First-principles data

compound  space group  theory  least direct gap by G0W0 from HSE06 [eV]  excess of the least direct gap over the band gap by G0W0 from HSE06 [eV]
tetragonal Al2GeSe  I-42d  G0W0 from HSE06  2.42  0.19
In4SnSe8  R3m  G0W0 from HSE06  0.90  0.12